DFT results

With r2SCAN+rVV10, we obtain for YNiGa (space group Pnma) a shear elastic modulus of 32 GPa and a Young modulus of 86 GPa.
With the study of doping limits (r2SCAN, against HSE06's band edges), we obtain for Ca2PF (space group Pmmn) an E$_{CBM}$ − E$_{pin}$ for n-type doping of -0.04 eV.
With r2SCAN, we obtain for TaCo$_{2}$B$_{3}$ (space group #62) a maximum local magnetic moment of 1.09 μB, a saturation magnetisation μ_0M_s of 0.38 T, an abs((N_↑ − N_↓)/(N_↑ + N_↓)) at E$_{F}$ of 8 % and an energy of the lowest non-ferromagnetic order relative to the ferromagnetic state of 6 meV per magnetic atom.
With r2SCAN, we obtain for the (01$\bar{1}$8) surface of ordered Hf$_{0.25}$Ti$_{0.75}$N (space group #166) an electron work function of 2.54 eV.
With r2SCAN+U, we obtain for Ba$_{2}$Ti$_{3}$Nb$_{4}$O$_{18}$ (space group #14) a mean atomic volume of 12.8 Å3/atom.
With PBEsol, we obtain for YFe2GaC (space group Cmcm) a magnetic moment per atom of 0.00 μB per atom.
With r2SCAN, we obtain for the (111) surface of Hf2N (space group P42/mnm) a r²SCAN adsorption energy of H of -1.36 eV, a r²SCAN adsorption energy of N of -4.04 eV and a hydrogen adsorption energy minus nitrogen adsorption energy with the r2SCAN meta-GGA functional of 2.686 eV.
With r2SCAN, we obtain for Sc$_{4}$O$_{5}$ (space group #87) a shear elastic modulus of 104 GPa and a Young modulus of 259 GPa.
Calculations on vanadium oxymonochloride (space group #59) with r2SCAN+rVV10 yield a calculated bandgap of 0.86 eV. Measurements on VOCl (Pmmn) find a band gap of 2.0 eV.
Calculations on Sr$_{2}$Rh (space group #225) with r2SCAN yield a shear elastic modulus of 12 GPa and a Young modulus of 33 GPa.
With the study of doping limits (r2SCAN, against HSE06's band edges), we obtain for Ga$_{3}$O$_{3}$N (space group #46) a p-type Fermi-level pinning energy above the valence-band maximum of 2.34 eV and an E$_{CBM}$ − E$_{pin}$ for n-type doping of -0.13 eV.
With r2SCAN, we obtain for Rh$_{2}$CdGe (space group #225) a mean atomic volume of 15.0 Å3/atom.